Calculated properties

Calculations on Sc$_2$SrS$_4$ (I422, no. 97) with r²SCAN+D3(BJ)-ATM yield a minimum optical phonon frequency ω$_{min}$ at the Γ point (imaginary modes negative) of 51.72 cm-1, a relative permittivity ε$_r$ (electronic contribution, averaged over directions) of 5.076, a direction-averaged n(0) of 2.253 and a Δn (n$_e$ − n$_o$) of 0.215.
Calculations on LaNa$_2$O$_6$I (R$\bar{3}$, no. 148) (+2% biaxial (11$\bar{2}$0) strain at constant perpendicular cell length) with r2SCAN meta-GGA yield a minimum optical phonon frequency ω$_{min}$ at the Γ point (imaginary modes negative) of 90.85 cm-1, a relative permittivity ε$_r$ (electronic contribution, averaged over directions) of 3.390 and a direction-averaged n(0) of 1.841.
With DFT (PBEsol), we obtain for SnZnCa (P6$_3$mc, no. 186) (at p = 0.5 GPa) a minimum optical phonon frequency ω$_{min}$ at the Γ point (imaginary modes negative) of 90.89 cm-1.
Calculations on Tl$_2$YLaS$_4$ (P2/m, no. 10) with DFT (PBEsol) yield a minimum optical phonon frequency ω$_{min}$ at the Γ point (imaginary modes negative) of 34.16 cm-1, a relative permittivity ε$_r$ (electronic contribution, averaged over directions) of 7.465 and a direction-averaged n(0) of 2.732.